Computed values

| formula | space group | theory | CBM effective mass [m_0] |
|---|---|---|---|
| SrAg$_2$O$_4$ | I4$_1$/a | r2SCAN meta-GGA | 2.80 |
| Na$_6$OsO$_6$ | R$\bar{3}$ | r2SCAN meta-GGA | 11.00 |
| Ni$_5$O$_8$ | Imm2 | r2SCAN+U | 3.30 |
| LiMnBr$_3$ | P2$_1$/m | r2SCAN+U+rVV10 | 2.50 |
| Ba$_2$SrHf$_2$O$_7$ | I4/mmm | r2SCAN meta-GGA | 1.20 |
| Cs$_2$TlTiBr$_6$ | P$\bar{1}$ | r2SCAN+U+rVV10 | 3.50 |
| C$_{20}$H$_{12}$F$_6$O$_4$ | P$\bar{1}$ | r2SCAN+rVV10 | 5.90 |
| Fr2Ag2HfSe4 | C222 | r2SCAN+rVV10 | 0.31 |
| Mg2InTaN4 | I-42m | r2SCAN meta-GGA | 0.73 |
| C$_6$H$_4$Cl$_2$N$_2$NiO | P2/c | r2SCAN+rVV10 | 3.10 |
| FrH$_2$ | C2/m | r2SCAN+rVV10 | 0.82 |
| LaMgCrSnO$_6$ | Pc | r2SCAN+U | 1.50 |
| LiPbScO$_4$ | Imma | r2SCAN meta-GGA | 0.36 |
| KNiNpS$_3$ | Cmcm | r2SCAN meta-GGA | 8.20 |
| YSc$_5$N$_6$ | C2/m | r2SCAN meta-GGA | 0.25 |
| BiRuO$_4$ | Cmcm | r2SCAN meta-GGA | 2.10 |
| NiFeF$_4$ | Pnc2 | r2SCAN+U | 9.50 |
| KLaTiS$_4$ | P2$_1$/m | r2SCAN+rVV10 | 2.30 |
| C$_9$H$_8$N$_4$O$_2$S | P$\bar{1}$ | r2SCAN+rVV10 | 7.30 |
| PbGe$_3$Br$_8$ | R$\bar{3}$m | r2SCAN+rVV10 | 0.43 |
| NaV(SO4)2 | C2/m | r2SCAN+U | 16.00 |
| sodium yttrium pyrophosphate | No. 4 | r2SCAN meta-GGA | 0.56 |
| CsLaMnTe3 (cesium lanthanum manganese telluride) | Cmcm | r2SCAN+rVV10 | 3.00 |
| Pb2BrF3 | C2/m | r2SCAN meta-GGA | 0.69 |
| MnTi$_2$(PO$_4$)$_3$ | R$\bar{3}$c | r2SCAN+U | 10.00 |
| Ga$_2$SbP | I$\bar{4}$2d | r2SCAN meta-GGA | 0.18 |
| AuAlTe$_2$ | P1 | r2SCAN+rVV10 | 0.57 |
| NiTa$_2$O$_6$ | P321 | r2SCAN+U | 2.60 |
| Tl$_3$Y$_2$NpTe$_6$ | C2/m | r2SCAN+rVV10 | 0.58 |
| CoPO$_4$ | I$\bar{4}$ | r2SCAN+U | 9.60 |
| Tl5PS4Cl2 | Amm2 | r2SCAN+rVV10 | 0.44 |
| Ba$_3$SrFe$_2$O$_9$ | P$\bar{3}$m1 | r2SCAN+U | 3.10 |